Simulation summary

With transition-state theory on HSE06-D3(BJ)//r2SCAN+rVV10 with a ωB97M-V cluster correction, we obtain for the etch step (*N)SiF3 + HCl(g) + NH3(g) → *NH + NH3(g) + SiClF3(g) (HCl breaking the last Si-N back bond, with NH3 as the proton's relay; once the site has reacted with 2 HF) on β-Si3N4(0001) with 6.0 NH2 and 6.0 NH per nm² (1.50 nm² cell) (remark: r2SCAN+rVV10 missed its lab check on barriers; a higher saddle may lie on the way; a proton is already shared or passed in the adsorbed state; the products lie above the transition state) a log10 of the rate constant of crossing the barrier in s⁻¹ (from the adsorbed state, 25 °C) of -10.4, a log10 of the rate constant of crossing the barrier in s⁻¹ (from the adsorbed state, 250 °C) of -0.7 and a log10 of the rate constant of crossing the barrier in s⁻¹ (from the adsorbed state, 600 °C) of 4.5. With PBEsol, we obtain for the densely packed, square-faceted A step on the (111) facet of Pt (Fm-3m) (no reconstruction, monolayer-high, from the (112) vicinal surface with 6.4 Å wide terraces) (remark: such dipoles came out smaller than the few measured ones) a step dipole moment per period (positive if it lowers the work function) of 0.077 D. Calculations on the aqueous cleavage of the Si-Si bond of Si(SiH3)F2-SiH3 (a cluster model of silicon) by water (6 further explicit waters, in pure water, associative path) with LC-ωPBE-D3(BJ)/SMD//B3LYP-D4 (remark: this method missed its lab check) yield a Gibbs energy of the reactant complex relative to the separated reactants (25 °C) of 21.9 kJ/mol, a Gibbs energy of the first transition state relative to the separated reactants (Si-O forms and H transfer, 25 °C) of 30.6 kJ/mol, a Gibbs energy of the first intermediate relative to the separated reactants (adduct, 25 °C) of 13.1 kJ/mol, a Gibbs energy of the second transition state relative to the separated reactants (Si-Si breaks, 25 °C) of 76.4 kJ/mol, a Gibbs energy of the second intermediate relative to the separated reactants (with the bond broken and a new group on the center, 25 °C) of 73.1 kJ/mol and a Gibbs energy of the product complex relative to the separated reactants (25 °C) of -92.7 kJ/mol. With r2SCAN + one-dimensional multiphonon theory with HSE06 coupling, we obtain for a Be–vacancy defect pair (Be_Ga–V_Ga) in hexagonal GaN (μ_tot(q = -2) = 2 μB, μ_tot(q = -3) = 1 μB) (remark: the pair isn't bound at some charges; from an extrapolated curve; such values missed their lab check badly, and real capture can be far faster) a direct multiphonon capture cross-section at 300 K (electron capture at charge -2) of 2e-20 cm². With r2SCAN, we obtain for an Y–F defect pair (Y_Ca–F_i) in cubic CaF2 (charge state 0) (remark: such values missed their lab check, which had only other elements) an initial-state F 1s binding-energy shift from the perfect crystal (one atom 1.2 Å from the defect's centre) of -1.18 eV, an initial-state F 1s binding-energy shift from the perfect crystal (mean over 4 atoms 2.0 Å from the defect's centre) of 0.41 eV, an initial-state Ca 2p binding-energy shift from the perfect crystal (mean over 2 atoms 3.0 Å from the defect's centre) of 0.19 eV, an initial-state F 1s binding-energy shift from the perfect crystal (mean over 3 atoms 3.2 Å from the defect's centre) of 0.27 eV, an initial-state F 1s binding-energy shift from the perfect crystal (one atom 3.3 Å from the defect's centre) of 0.27 eV and an initial-state F 1s binding-energy shift from the perfect crystal (mean over 4 atoms 3.4 Å from the defect's centre) of -0.07 eV. With PBEsol on r2SCAN geometries, we obtain for the recoil ejection of HfF from the surface of fluorinated monoclinic HfO2(001), 7.6 nm⁻² bridging F, then 0.9 nm⁻² O swapped for 2 F each (outward-normal kick to the whole HfF group incl. shared ligands, 5 Hf-O, 1 Hf-F and 1 F-Hf bonds to the surface, Hf 2.23 Å below the highest atom, 1.06 nm² cell, 0 K) (remark: not checked against measurements) a frozen-atom removal energy (to take neutral HfF far away with every atom frozen) of 21.47 eV. Calculations on a parallel bilayer of Bi2Se3 in AbCaB AbCaB stacking (registry given bottom first, anions in caps) with r2SCAN+rVV10 (remark: not checked against measurements) yield a theoretical band gap of 0.9 eV. With r2SCAN with HSE06 band edges, we obtain for Zn on Nb's site in B-Nb2O5 (C2/c) (remark: a further charge may be stable) a highest stable charge of 3 e and a lowest stable charge of -3 e. Calculations on an O atom (bonded to 2 In and 2 Zn; 3.76 Å from the defect) at an O vacancy with one H 3.2 Å away (charge -1; as H on metal; the missing O was bonded to 1 In, 1 Ga and 2 Zn; the metals nearest to the vacant site are Ga at 1.5 Å, In at 1.9 Å, Zn at 2.2 Å, In at 3.0 Å and In at 3.6 Å) in non-crystalline In–Ga–Zn oxide with [In]:[Ga]:[Zn] = 2:1:2 with r2SCAN (remark: not checked against measurements; a learned potential made the glass; metals trap two of the electrons, and in HSE06 such forms are almost never as stable as charge +1; without the cell's charged background, about 0.2 eV higher per unit of positive charge; with the core hole its sign may differ) yield an initial-state O 1s binding-energy shift (relative to its element's mean in the defect-free film) of 0.01 eV and an initial-state O 1s binding-energy shift (relative to the same atom without the defect) of -0.11 eV. With r2SCAN+rVV10, we obtain for the band of the rock of CH3 bonded to Si (the highest in wavenumber of 3 such; 3 modes per cell) at the reacting site after the step O-H* + SiMe3(NMe2) → O-SiMe3* + HNMe2 on α-quartz SiO2(0001) with 9.7 geminal silanols per nm² (1.4 nm² cell) (remark: the product may have lower forms) a share of the named motion in the band of 67 %. With harmonic transition-state theory on RPBE//rev-vdW-DF2, we obtain for SiF2* dissociation to SiF* and F* on C54-phase TiSi2(131) with mixed Si/Ti termination (indexed with a < b < c) a log10 of the forward rate constant in s⁻¹ (200 °C) of 12.4, a log10 of the forward rate constant in s⁻¹ (300 °C) of 12.5, a log10 of the forward rate constant in s⁻¹ (400 °C) of 12.5, a log10 of the backward rate constant in s⁻¹ (300 °C, per site at unit coverages) of 8.1 and a log10 of the reaction probability per collision from the gas (300 °C) of 0.0. Calculations on a freestanding (011)-oriented Hf0.5Zr0.5O2 thin film 8 cation layers thick, cut from the ferroelectric orthorhombic Pca2_1 phase (P_s along c, interleaved Hf and Zr atomic layers, double-sided HF adsorption, 1 per side per 37 Å² cell) with one-shot HSE06 on r2SCAN+rVV10 orbitals and geometries (remark: not checked against measurements; the bare film is only metastable; it may have no barrier to the lower form; sensitive to the arrangement of H; only metastable) yield a change in ionisation energy from the bare film (from the bulk band edge, mean of both faces) of 1.74 eV.